Relaxed structures from a DFT study of one Kr atom in amorphous HfAl2O5

They can include metastable forms, forms that only their symmetry keeps from distorting, and reference structures, such as a clean host or a free molecule. Many lattices were held, and may come from another functional. Learned potentials proposed many of the starting structures, and made any amorphous part.

A cell of the film with one added Kr (28 Al, 14 Hf, 1 Kr and 70 O atoms), relaxed in r2SCAN+rVV10:
113
Lattice="10.6188 0.1594 -0.0036 0.1585 11.3097 0.2299 -0.0048 0.2298 10.8991" pbc="T T T"
Kr 2.503 0.155 0.488
O 5.203 1.449 0.631
O 8.192 5.68 0.577
Al 8.788 1.255 0.683
O 2.804 3.449 0.661
O 0.825 8.849 0.705
Al 4.564 3.113 0.81
O 6.799 8.222 0.779
O 1.54 6.056 0.945
O 0.379 2.103 0.988
Al 2.129 7.69 1.016
Al 7.802 9.693 1.125
O 4.786 6.486 1.295
Hf 5.023 8.787 1.442
Al 10.669 10.401 1.75
O 7.654 1.923 1.922
Al 6.203 0.861 1.997
O 9.615 0.528 2.134
O 6.486 10.402 2.1
O 9.217 9.41 2.175
O 10.611 4.525 2.315
Hf 8.737 5.257 2.347
Hf 1.47 2.968 2.353
O 4.903 3.626 2.511
Al 5.16 5.371 2.644
O 2.537 7.595 2.695
O 4.038 10.312 2.936
O 2.957 1.672 3.028
O 6.87 5.685 3.048
O 9.709 6.856 3.059
Hf 1.134 5.894 3.221
O 1.206 10.27 3.173
O 2.456 4.464 3.263
O 5.206 8.185 3.424
Al 2.681 11.263 3.443
O 5.505 1.226 3.587
Hf 9.079 1.777 3.6
Al 9.187 8.457 3.64
Al 4.303 2.56 3.793
O 8.56 3.752 3.813
O 0.474 2.068 3.962
O 4.625 5.97 4.237
Al 3.481 7.331 4.176
O 7.622 8.46 4.301
Al 4.832 9.645 4.346
O 7.935 0.466 4.503
Hf 6.528 6.928 4.629
O 1.987 6.713 4.883
O 10.274 8.87 4.928
Al 6.287 0.625 5.027
O 0.249 5.013 5.137
Al 0.952 9.96 5.05
O 2.345 11.252 5.175
O 3.618 8.756 5.257
Al 1.011 1.224 5.424
O 4.504 2.789 5.488
O 5.776 10.356 5.62
Hf 9.152 4.342 5.66
O 10.517 11.449 5.722
O 7.953 5.985 5.774
O 9.164 2.3 5.934
Al 8.722 0.494 6.226
Al 1.374 5.959 6.322
O 5.922 7.461 6.51
O 6.678 1.343 6.551
O 1.343 9.147 6.647
O 8.384 10.057 6.691
O 1.669 1.949 6.85
Al 3.037 8.668 6.922
O 7.311 3.947 6.986
Hf 9.945 8.715 7.018
Hf 5.458 2.861 7.189
O 2.212 4.586 7.221
O 10.607 6.76 7.31
O 2.769 6.992 7.309
Hf 6.571 9.301 7.324
O 10.074 4.032 7.626
Hf 6.86 5.948 7.63
O 5.036 4.881 7.66
O 8.977 0.82 8.036
Al 1.155 3.415 8.005
Al 3.466 5.585 8.001
O 7.993 7.934 8.027
O 4.444 9.166 7.995
Al 2.526 1.04 8.165
Hf 8.47 2.738 8.244
O 4.254 1.532 8.372
O 10.235 9.769 8.71
Al 10.148 5.779 8.784
O 8.383 5.526 8.885
O 6.977 10.583 8.869
O 2.562 10.723 8.906
O 6.641 2.405 8.981
O 1.482 2.092 9.2
O 6.063 6.837 9.442
O 0.869 4.653 9.482
Al 8.83 10.835 9.472
Al 3.779 9.68 9.559
Hf 5.78 0.743 9.708
O 3.389 5.776 9.755
O 10.078 7.219 9.879
O 9.194 2.547 10.118
Hf 7.931 7.329 10.187
Al 10.446 8.877 10.208
Al 0.238 1.696 10.318
Al 4.982 6.001 10.565
O 8.748 9.317 10.566
O 4.979 10.403 10.645
Al 2.056 5.061 10.707
O 5.505 4.404 10.805
O 3.418 8.563 10.923
O 10.297 11.537 10.894
O 7.792 11.608 11.006

A cell of the film with one added Kr (28 Al, 14 Hf, 1 Kr and 70 O atoms), relaxed in r2SCAN+rVV10:
113
Lattice="10.6188 0.1594 -0.0036 0.1585 11.3097 0.2299 -0.0048 0.2298 10.8991" pbc="T T T"
O 2.688 3.433 0.621
O 8.218 5.613 0.563
Al 8.569 1.332 0.713
O 5.035 1.42 0.666
Al 4.456 3.102 0.828
O 0.755 8.836 0.796
O 1.552 6.066 0.951
Al 2.092 7.736 1.048
O 6.905 8.102 1.081
O 1.503 0.87 1.188
Al 7.704 9.751 1.172
O 4.773 6.486 1.296
Hf 5.044 8.767 1.563
Al 10.68 10.522 1.751
O 9.73 0.856 1.944
Al 6.046 0.86 2.043
O 7.49 1.927 1.964
O 10.576 4.325 2.146
O 9.18 9.607 2.182
O 6.458 10.435 2.223
Hf 1.475 2.814 2.306
Hf 8.767 5.297 2.353
O 4.867 3.632 2.503
Al 5.213 5.356 2.609
O 2.504 7.519 2.726
O 3.862 10.309 2.777
O 6.897 5.728 3.021
O 9.825 6.887 2.957
O 3.011 1.712 3.076
Al 2.47 11.364 3.077
Hf 1.163 5.809 3.209
O 1.062 10.218 3.214
O 2.371 4.271 3.269
Hf 9.036 1.871 3.595
O 5.111 8.29 3.574
Al 9.25 8.501 3.554
O 5.456 1.227 3.662
Al 4.301 2.613 3.848
O 8.533 3.827 3.804
O 0.506 1.941 3.935
O 4.637 5.959 4.175
Al 3.479 7.301 4.188
O 7.695 8.399 4.228
O 8.003 0.411 4.413
Al 4.487 9.802 4.363
Hf 6.502 6.976 4.61
O 2.028 6.551 4.878
O 10.25 8.872 4.931
Al 6.355 0.507 4.967
O 2.389 11.201 5.004
O 0.194 4.998 5.13
Al 0.98 9.933 5.061
O 3.444 8.729 5.275
Al 1.112 1.148 5.446
O 4.563 3.027 5.489
O 5.645 10.338 5.582
O 9.174 2.266 5.667
Hf 9.128 4.284 5.72
O 7.888 5.955 5.769
O 10.601 11.394 5.933
Al 8.735 0.598 6.256
Al 1.34 5.888 6.341
O 6.661 1.343 6.447
O 5.909 7.507 6.501
O 8.27 10.134 6.644
O 1.298 9.06 6.687
O 1.792 1.851 6.921
Al 2.988 8.529 6.946
Hf 9.829 8.739 6.973
Hf 5.637 2.981 7.102
O 7.488 3.948 7.149
O 2.174 4.506 7.271
O 10.577 6.769 7.331
O 2.735 6.871 7.302
Hf 6.498 9.352 7.264
O 10.097 3.781 7.559
O 5.142 5.012 7.603
Hf 6.935 6.032 7.637
Al 3.494 5.481 7.977
O 7.938 7.947 8.028
O 4.326 9.107 8.044
O 8.891 1.064 8.1
Al 1.113 3.364 8.097
Al 2.847 1.428 8.298
O 4.303 2.363 8.472
O 9.851 9.833 8.645
Hf 8.566 2.99 8.712
O 6.792 10.727 8.757
O 8.492 5.493 8.929
Al 10.189 6.034 8.92
O 6.735 2.405 9.1
Kr 1.685 10.18 9.097
O 3.923 11.424 9.248
O 1.496 2.044 9.332
Al 8.536 10.941 9.365
O 0.791 4.712 9.497
O 6.084 6.855 9.514
Hf 5.573 0.859 9.709
O 3.39 5.745 9.734
Al 4.131 9.698 9.705
O 10.024 7.453 9.959
Hf 7.884 7.382 10.321
Al 10.258 9.194 10.307
O 9.568 2.549 10.506
O 8.497 9.418 10.547
Al 0.504 1.34 10.617
Al 4.966 5.984 10.575
O 7.561 0.392 10.743
Al 2.031 5.095 10.694
O 5.382 10.22 10.828
O 10.326 11.29 10.832
O 5.456 4.383 10.856
O 3.433 8.684 11.024

A cell of the film (28 Al, 14 Hf and 70 O atoms), relaxed in r2SCAN+rVV10:
112
Lattice="10.6188 0.1594 -0.0036 0.1585 11.3097 0.2299 -0.0048 0.2298 10.8991" pbc="T T T"
Al 8.869 1.386 0.617
O 2.648 3.365 0.632
O 8.163 5.762 0.553
O 5.156 1.481 0.651
O 0.83 8.911 0.694
O 6.816 8.308 0.8
Al 4.438 3.103 0.855
O 1.532 6.046 0.981
O 1.709 0.246 1.104
Al 2.074 7.703 1.086
Al 7.83 9.802 1.15
O 4.812 6.536 1.312
Hf 5.013 8.858 1.49
Al 0.257 10.506 1.732
O 10.145 1.307 1.903
Al 6.151 0.883 2.009
O 7.701 1.734 1.975
O 10.566 4.356 2.111
O 6.45 10.444 2.071
Hf 1.339 2.707 2.236
O 9.294 9.828 2.208
Hf 8.8 5.363 2.296
O 4.846 3.647 2.53
Al 5.254 5.37 2.601
O 2.486 7.505 2.757
O 3.945 10.263 2.832
O 2.969 1.654 2.923
O 9.885 6.959 2.896
O 6.935 5.762 3.012
Al 2.544 11.26 3.096
Hf 1.176 5.74 3.229
O 2.287 4.136 3.252
O 1.069 10.19 3.294
O 5.154 8.264 3.498
Al 9.369 8.593 3.531
O 5.478 1.236 3.604
Hf 9.072 1.917 3.602
Al 4.212 2.566 3.802
O 8.54 3.863 3.77
O 0.518 2.077 4.026
O 7.752 8.418 4.047
O 4.694 5.959 4.186
Al 3.502 7.272 4.192
O 8.037 0.426 4.421
Al 4.594 9.724 4.378
Hf 6.558 7.035 4.577
Al 6.371 0.525 4.923
O 2.095 6.467 4.891
O 10.287 8.87 5.001
O 2.395 11.258 5.032
O 0.155 5.039 5.102
Al 0.992 9.981 5.117
O 3.486 8.71 5.276
Al 1.086 1.195 5.435
O 4.434 2.832 5.495
O 5.735 10.319 5.569
O 9.138 2.324 5.714
Hf 9.078 4.332 5.7
O 7.879 6.016 5.784
O 10.58 11.443 5.904
Al 8.722 0.628 6.266
Al 1.324 5.879 6.334
O 6.688 1.302 6.438
O 5.914 7.572 6.5
O 8.348 10.14 6.724
O 1.345 9.178 6.759
O 1.64 1.896 6.935
O 7.32 3.949 7.021
Al 2.993 8.59 6.96
Hf 9.925 8.772 7.043
Hf 5.525 2.826 7.113
O 2.126 4.518 7.299
O 10.578 6.78 7.306
O 2.741 6.922 7.321
Hf 6.562 9.393 7.333
O 10.043 3.968 7.614
O 5.019 4.877 7.647
Hf 6.803 5.986 7.604
Al 3.423 5.506 8.017
O 7.959 7.99 8.045
O 8.896 1.066 8.109
O 4.195 9.334 8.078
Al 2.594 1.138 8.196
Al 1.069 3.369 8.162
O 4.313 1.434 8.3
Hf 8.444 3.005 8.639
O 10.207 9.876 8.731
Al 10.112 5.865 8.806
O 8.354 5.512 8.862
O 6.941 10.623 8.911
O 6.545 2.466 8.998
O 1.57 2.092 9.365
O 6.015 6.863 9.448
O 2.391 10.986 9.418
O 0.772 4.687 9.523
Al 8.838 10.974 9.479
Al 3.657 9.758 9.71
Hf 5.766 0.775 9.757
O 3.336 5.749 9.772
O 10.024 7.306 9.869
Hf 7.862 7.434 10.198
Al 10.401 8.957 10.234
Al 1.214 0.65 10.333
O 9.096 2.939 10.437
Al 4.926 6.034 10.583
O 8.73 9.402 10.591
Al 1.988 5.058 10.725
O 4.874 10.5 10.718
O 7.675 0.404 10.753
O 10.3 11.601 10.836
O 5.394 4.43 10.89
O 3.381 8.575 11.002
